First-principles data

With r²SCAN ΔSCF on r²SCAN+rVV10 geometries, we obtain for a surface Al atom (bonded to F and 3 N; 1.7 Å below the adsorbate-free surface's top heavy atom) beside intact adsorbed BCl3 on AlN(0001), with three F for every four top Al atoms (coverage 1.00 per nm²) (remark: its lab check passed, but had no case like this; the slab has an unscreened polarization field; a bond of the surface opens) a final-state (screening) part of the Al 2p3/2 shift (relative to the substrate's own line) of 0.41 eV. Calculations on Zn at the Mo(110)/bcc Ta(110) coincidence interface (one solute atom per 0.63 nm², matched at 9:8 surface cells, rotated by 19.5°, Ta strained by 1.1% and 1.1%) with RPBE (remark: not checked against measurements; an idealized interface, with no sites tried inside the Ta; an atom of the conductor has entered the other material) yield a segregation energy from a substitutional site in bulk Mo (negative if bound) (most stable site) of -0.30 eV. Calculations on N on P's site at the P core of the 90° Shockley partial in indium(III) phosphide (InP) [F-43m, no. 216] (Burgers vector 1/6⟨112⟩, line along ⟨110⟩, glide plane (111), core structure: glide set, with the double-period reconstruction, one defect per 16.7 Å of line) with r2SCAN yield a distance from N to its nearest atom (in the bulk, charge 0) of 2.25 Å, a Löwdin charge of N (in the bulk, charge 0) of -0.81 e and a relaxation volume (in the bulk, charge 0) of -25.2 Å³. With PBEsol, we obtain for Cu diffusion in the Σ9 symmetric tilt grain boundary of fcc Rh with (221) boundary plane and [1-10] tilt axis (remark: the same calculation in r2SCAN missed its lab check) an energy of the substitutional Cu above the most stable state of Cu there of 0.00 eV, an energy of the pair of substitutional Cu and a vacancy on Rh sites above the most stable state of Cu there of 1.41 eV and an energy of the Cu interstitial or interstitialcy above the most stable state of Cu there of 1.03 eV. With HSE06 (partly with r²SCAN force constants) + T-matrix and Boltzmann transport, we obtain for Ni at an interstitial site (Ni<sub>i</sub>) in 4H-silicon carbide (4H polytype, charge +1, 1 unpaired electron, no free-carrier scattering, averaged over directions) (remark: the same calculation in r2SCAN missed its lab check on dopants that give free carriers; the defect's scattering is probably a little low; leaves out scattering by the defect's spin or reorientation; rough, as its electronic state depends on the k-points) a threshold defect concentration (lowering the lattice thermal conductivity at 300 K by 10%) of 1.9e+18 cm⁻³ and a threshold defect concentration (lowering the lattice thermal conductivity at 300 K by 50%) of 4.1e+19 cm⁻³. Calculations on a free-standing 0.48 nm diameter [10-10] nanowire of rhenium (Re) [P6<sub>3</sub>/mmc, no. 194] (6 atoms per repeat) with RPBE on rescaled r²SCAN geometries (remark: this method missed its lab check on elements' work functions) yield a work function of 4.10 eV. With r2SCAN, we obtain for Pd at an interstitial site (Pd<sub>i</sub>) in ferroelectric lithium tantalate [R3c, no. 161] (remark: the guest may have taken a host atom's site) a distance from the Pd atom to its nearest neighbour, O (charge +4) of 1.99 Å, a distance from the Pd atom to its nearest neighbour, O (charge +3) of 2.04 Å, a distance from the Pd atom to its nearest neighbour, O (charge +2) of 2.17 Å, a distance from the Pd atom to its nearest neighbour, O (charge +1) of 2.12 Å and a distance from the Pd atom to its nearest neighbour, O (charge 0) of 2.05 Å. With optB88-vdW//rev-vdW-DF2, we obtain for H2 adsorbed on Si-terminated PtSi(011) (axes b < a < c) precovered with 5.1 CH3 per nm² (1.58 nm² cell) (remark: the same calculation in rev-vdW-DF2 missed its lab check on clean surfaces; an adsorbed state may be short-lived) a change in adsorption energy from the clean surface (positive if weaker) of 0.01 eV. Calculations on the gas-phase reaction Al(CH₃)Cl₂ + HCl → AlCl₃ + CH₄ with PW6B95-D3(BJ)//ωB97X-D3(BJ) yield a reaction enthalpy at 298 K of -141.2 kJ/mol. With HSE06, we obtain for V_O near the Al<sub>2</sub>O<sub>3</sub>/GaAs(001) interface (Ga-terminated GaAs) (1.3 Å into the amorphous Al2O3 from interface 2, the lower cation-terminated (001) face of GaAs against Al2O3, at a site bonded to 2 Al + 1 Ga) (remark: one site in one model; not converged with the cell's size; a lower structure may be missing; this method missed its lab check) an effective correlation energy U (charge +1) of 0.06 eV. With ωB97X-D3(BJ), we obtain for the product-complex minimum on the gas-phase potential energy surface for the protolysis Ta(CH<sub>3</sub>O)<sub>5</sub> + HCl → Ta(CH<sub>3</sub>O)<sub>4</sub>Cl + CH<sub>3</sub>OH (singlet) a H-O distance (bond that the reaction forms) of 0.97 Å and a H-O Mayer bond order (bond that the reaction forms) of 0.92. Calculations on interstitial H near the pseudomorphic Al<sub>0.5</sub>Ga<sub>0.5</sub>N/GaN(0001) interface (2.4 Å into the Al0.5Ga0.5N from interface 1, the Ga face, (0001), of GaN against Al0.5Ga0.5N, bonded to 1 N at charge +1, bonded to 1 Al + 2 Ga at charge -1) with HSE06 (remark: one site in one model; one charge is only metastable; this method missed its lab check) yield a transition level above valence band of GaN (+1/0) of 3.56 eV, a transition level below conduction band of GaN (+1/0) of -0.35 eV, a transition level above valence band of Al0.5Ga0.5N (+1/0) of 3.86 eV and a transition level below conduction band of Al0.5Ga0.5N (+1/0) of 0.29 eV.